DFT results

At the PBEsol level, ZrGaAl₂ (I4/mmm) shows a formation energy from the elements of -0.5 eV/atom.